Computed values

At the ωB97M-V/SMD//B3LYP-D4 level, water attack on cluster-modeled InP (In(OH)2(H2O)-PH2) with In-P bond rupture in aqueous solution (4 further explicit waters, in pure water, hydrolysis) (remark: this method missed its lab check; includes the metal's uptake of water; the metal may hold too few waters) shows an electronic energy of the intermediate relative to the separated reactants (with the bond whole and no new group other than water on the metal) of -34.7 kJ/mol and a TS2 electronic energy (In-P bond breaks, vs. free reactants) of -34.5 kJ mol⁻¹.
At the r2SCAN+rVV10 level, the etch step (*GeH)(*Si)2Si(OH) + HF(g) → (*GeH)(*Si)2SiF + H2O(g) (HF replacing OH) on Si0.5Ge0.5(100), with OH on each dimer's Si and H on its Ge, on alternate sides of the row (at the Si that starts bonded to O at 1.66, Si at 2.35, Si at 2.36 and Ge at 2.47 Å, whose 1.66 Å bond breaks, 1.22 nm² cell) (remark: one random arrangement of the alloy) shows a Si–F distance of the newly created bond at the product geometry of 1.62 angstrom.
According to HSE06, a pair made of La replacing Hf and W replacing Hf in ordered Hf0.5Zr0.5O2 (Pc) (polar orthorhombic phase, Hf and Zr in alternate (001) planes, charge -2, spin 3/2, about C1 symmetry, nucleus: La with 8 O at 2.23 to 3.00 Å, part of the defect, 3.44 Å from the atom with the most spin) (remark: hardly checked against measurements for such a metal; the isotropic part lacks core polarization) has a ¹³⁹La A-tensor principal component (smallest in magnitude) of -0.66 MHz, a ¹³⁹La A-tensor principal component (intermediate in magnitude) of -0.80 MHz and a largest-magnitude principal value of the HFC tensor A(¹³⁹La) of -1.27 MHz.
According to HSE06, cation-codoped polar orthorhombic ZrO2 containing Si (3.12% of cation sites) and Ce (3.12% of cation sites) (stress-free, one quasi-random Zr30SiCeO64 cell) (remark: not checked against measurements) has a lattice constant a of 5.294 angstrom, a b-axis length of 5.056 angstrom and a c-axis lattice parameter of 5.084 angstrom.
According to r2SCAN + T-matrix, the Li interstitial in indium(III) phosphide (charge +1) (remark: not checked against measurements; the defect's scattering is probably a little low; a charged defect's resonance can depend on the cell's size) has a lowest phonon scattering resonance frequency (sharp or broad) from phase-shift analysis of 2.9 THz.
According to PBEsol, perovskite SrTiO3 with 4 Ba for Sr in 8 formula units (one quasi-random cell, (111) film clamped to the lattice of SrRuO3, space group Cc) (remark: not checked against measurements; for one orientation of the dopants) has an elastic strain energy relative to the stress-free state of 12.5 meV per formula unit, an average biaxial stress (+ tensile, − compressive) of -3.5 GPa and a biaxial strain ε (ε > 0 for tension) of -1.04 %.
At the HSE06 on r2SCAN geometries level, an In atom (bonded to 6 O at 2.06 to 2.43 Å) in amorphous In-Ga oxide (In:Ga = 1:2) (defect-free, quenched sample 4) (remark: such values missed their lab check, which had only other elements; a learned potential made the glass) shows a C_Q(¹¹⁵In) of 329 MHz.
At the ωB97M-V//r2SCAN+rVV10 level, the ligand transfer F* + MoO2Cl2 → Cl* + MoO2FCl, which hands Cl to a top La atom (originally bonded to 9 F) on LaF3(0001) (1.33 nm² cell) (remark: r2SCAN+rVV10 missed its lab check on barriers; a higher saddle may lie on the way; a lower path may exist) shows an activation barrier relative to the adsorbed state of 0.16 eV and a transition-state energy relative to the separated reactants of -1.27 eV.